Calculated properties

Crystal & Space group & Method & Result \\
\hline
Sc4PdPtCu2 & R-3m & DFT-r2SCAN & unscreened plasma frequency 5.15 eV; root mean square (RMS) electron velocity on the Fermi surface 5.20 ×10⁵ m/s; product of resistivity and mean free path 9.99 ×10⁻¹⁶ Ω m²; minimum plasma frequency 5.14 eV; highest plasma frequency ω_p in any direction 5.16 eV; best-axis ρλ 9.91 ×10⁻¹⁶ Ω m² \\
orthorhombic barium strontium iridium oxide BaSr2IrO5 & Immm & DFT-r2SCAN & C44 71.7 GPa; C55 54.7 GPa; C66 29.2 GPa \\
orthorhombic Mg-Ga-Sn compound Mg2GaSn2 & Cmc21 & DFT-r2SCAN & unscreened plasma frequency 5.07 eV; root mean square (RMS) electron velocity on the Fermi surface 7.82 ×10⁵ m/s; product of resistivity and mean free path 16.4 ×10⁻¹⁶ Ω m²; minimum plasma frequency 3.72 eV; highest plasma frequency ω_p in any direction 5.96 eV; best-axis ρλ 13.9 ×10⁻¹⁶ Ω m² \\
orthorhombic strontium bismuth selenide Sr2BiSe4 & Pbam & r2SCAN+rVV10 & average Bader volume per Sr atom 19.7 Å3; average Bader volume per Bi atom 23.1 Å3; average Bader volume per Se atom 36.1 Å3 \\
triclinic copper molybdenum fluoride CuMoF6 & P-1 & r2SCAN+U & rigidity modulus 21.3 GPa; Young's modulus 51.9 GPa; transverse contraction ratio 0.22; crystal density 4.41 g/cc; K 26.5 GPa; elastic anisotropy (universal index) 3.1 \\
WAl & P4/nmm & DFT-r2SCAN & C_abs/V of a small sphere in water (400–700 nm) 5.3 μm²/μm³; C_abs/V of a small sphere in water (700–1350 nm) 5.1 μm²/μm³ \\
monoclinic BiBSe3O9 & P21/c & r2SCAN shifted to the HSE06 gap with spin–orbit coupling & photon energy hν at the 1 per micron onset of direct absorption 4.25 eV; calculated energy difference ΔE (absorption onset minus band gap) 0.07 eV; photon energy hν at the 10 per micron onset of direct absorption 4.57 eV; coefficient of direct absorption for 589 nm light 0.00 per μm; theoretical maximum power conversion efficiency of a 0.5 μm thick solar cell from direct absorption 0.0 % \\
Ba3RhAu2 & Pnma & DFT-r2SCAN & principal EFG component V_zz at the Rh site 6.62 ×10²¹ V/m²; EFG asymmetry parameter η at the Rh site 0.42 \\